First-principles data

4H-SiC (P63mc), Sc on Si's site next to interstitial C, 4H polytype, charge -1, Cs symmetry, atom: the defect's C, with 1 C, 1 Si and 1 Sc as neighbours by r2SCAN → on-site force constant (stiffest axis, with all other atoms held) 67.0 eV/Å², on-site force constant (middle axis, with all other atoms held) 19.6 eV/Å², on-site force constant (softest axis, with all other atoms held) 8.87 eV/Å²
alpha-quartz SiO₂ (P3₂21, #154), defect pair of a boron dopant on a silicon site and a carbon dopant on an oxygen site (BSi–CO), charge 0, C1 symmetry, atom: the defect's B, with 2 O and 1 C as neighbours by r2SCAN → on-site force constant (stiffest axis, with all other atoms held) 50.7 eV/Å², on-site force constant (middle axis, with all other atoms held) 46.6 eV/Å², on-site force constant (softest axis, with all other atoms held) 15.5 eV/Å²
α-Al₂O₃ (R3̄c, #167), defect pair of a carbon dopant on an aluminum site and a carbon dopant on an oxygen site (CAl–CO), charge -3, C1 symmetry, atom: the other of the defect's two C, with 1 C and 1 Al as neighbours by r2SCAN → on-site force constant (stiffest axis, with all other atoms held) 83.5 eV/Å², on-site force constant (middle axis, with all other atoms held) 14.6 eV/Å², on-site force constant (softest axis, with all other atoms held) 10.3 eV/Å²
baddeleyite (ZrO₂), defect pair of an oxygen self-interstitial and an oxygen self-interstitial (Oᵢ–Oᵢ), charge +2, C1 symmetry, atom: the defect's O with the shorter distance to its nearest O, with 2 O and 2 Zr as neighbours by r2SCAN → on-site force constant (stiffest axis, with all other atoms held) 24.5 eV/Å², on-site force constant (middle axis, with all other atoms held) 15.9 eV/Å², on-site force constant (softest axis, with all other atoms held) 7.09 eV/Å²
Si, defect pair of a carbon substitutional and a nitrogen interstitial (C_Si–Nᵢ), charge 0, C1 symmetry, atom: the defect's N, with 3 Si as neighbours by r2SCAN → on-site force constant (stiffest axis, with all other atoms held) 29.7 eV/Å², on-site force constant (middle axis, with all other atoms held) 23.5 eV/Å², on-site force constant (softest axis, with all other atoms held) 4.42 eV/Å²
monoclinic HfO₂ (P2₁/c, #14), defect pair of a carbon dopant on an oxygen site and a fluorine dopant on an oxygen site (CO–FO), charge +2, at a 3-fold site of O, C1 symmetry, atom: the defect's F, with 3 Hf and 4 O as neighbours by r2SCAN → on-site force constant (stiffest axis, with all other atoms held) 13.9 eV/Å², on-site force constant (middle axis, with all other atoms held) 9.39 eV/Å², on-site force constant (softest axis, with all other atoms held) 3.82 eV/Å²
2H-MoS₂, defect pair of a nitrogen dopant on a sulfur site and a hydrogen interstitial (N_S–Hᵢ), 2H polytype, at the measured lattice, charge 0, C3v symmetry, atom: the defect's H, with 1 N as neighbours by r2SCAN → on-site force constant (stiffest axis, with all other atoms held) 41.2 eV/Å², on-site force constant (middle axis, with all other atoms held) 2.68 eV/Å², on-site force constant (softest axis, with all other atoms held) 2.66 eV/Å², harmonic zero-point energy with H less that with D 89 meV
beta-Si₃N₄ (P6₃/m, #176), defect pair of a carbon dopant on a silicon site and a vacant silicon site (CSi–VSi), charge -4, C1 symmetry, atom: the defect's C, with 3 N as neighbours by r2SCAN (remark: the structure may be metastable in r2SCAN; further local modes may be missing) → on-site force constant (stiffest axis, with all other atoms held) 73.5 eV/Å², on-site force constant (middle axis, with all other atoms held) 22.8 eV/Å², on-site force constant (softest axis, with all other atoms held) 16.1 eV/Å²
monoclinic Ga₂O₃, defect pair of an oxygen self-interstitial and an oxygen self-interstitial (Oᵢ–Oᵢ), charge -2, Ci symmetry, atom: the other of the defect's two O, with 1 O and 2 Ga as neighbours by r2SCAN → on-site force constant (stiffest axis, with all other atoms held) 38.5 eV/Å², on-site force constant (middle axis, with all other atoms held) 22.4 eV/Å², on-site force constant (softest axis, with all other atoms held) 4.46 eV/Å²
wurtzite ZnO (P63mc), N on O's site next to interstitial H, charge 0, Cs symmetry, atom: the defect's N, with 1 H and 4 Zn as neighbours by r2SCAN → on-site force constant (stiffest axis, with all other atoms held) 46.0 eV/Å², on-site force constant (middle axis, with all other atoms held) 10.4 eV/Å², on-site force constant (softest axis, with all other atoms held) 10.0 eV/Å²
wurtzite GaN (P63mc), Li on Ga's site next to Sn on Ga's site, charge 0, C1 symmetry, atom: the defect's Li, with 4 N as neighbours by r2SCAN → on-site force constant (stiffest axis, with all other atoms held) 6.33 eV/Å², on-site force constant (middle axis, with all other atoms held) 5.86 eV/Å², on-site force constant (softest axis, with all other atoms held) 3.40 eV/Å²
InGaZnO4 (P2/m), Mg on Zn's site next to interstitial O, Ga and Zn ordered in rows, charge +2, C1 symmetry, atom: the defect's O, with 2 O, 1 In and 1 Mg as neighbours by r2SCAN → on-site force constant (stiffest axis, with all other atoms held) 28.5 eV/Å², on-site force constant (middle axis, with all other atoms held) 16.6 eV/Å², on-site force constant (softest axis, with all other atoms held) 5.87 eV/Å²
wurtzite BeO, defect pair of a boron dopant on a beryllium site and a vacant beryllium site (BBe–VBe), charge +1, C1 symmetry, atom: the defect's B, with 4 O as neighbours by r2SCAN → on-site force constant (stiffest axis, with all other atoms held) 36.0 eV/Å², on-site force constant (middle axis, with all other atoms held) 25.3 eV/Å², on-site force constant (softest axis, with all other atoms held) 23.3 eV/Å²
2H-WSe₂, defect pair of a vacant selenium site and a hydrogen interstitial (Va_Se–Hᵢ), 2H polytype, at the measured lattice, charge +1, C3v symmetry, atom: the defect's H, with 3 W as neighbours by r2SCAN → on-site force constant (stiffest axis, with all other atoms held) 4.03 eV/Å², on-site force constant (middle axis, with all other atoms held) 2.49 eV/Å², on-site force constant (softest axis, with all other atoms held) 2.42 eV/Å², harmonic zero-point energy with H less that with D 48 meV
C (Fd3̄m, #227), defect pair of a nitrogen substitutional and an oxygen substitutional (NC–OC), charge +1, C3v symmetry, atom: the defect's O, with 3 C as neighbours by r2SCAN → on-site force constant (stiffest axis, with all other atoms held) 30.9 eV/Å², on-site force constant (middle axis, with all other atoms held) 29.5 eV/Å², on-site force constant (softest axis, with all other atoms held) 25.4 eV/Å²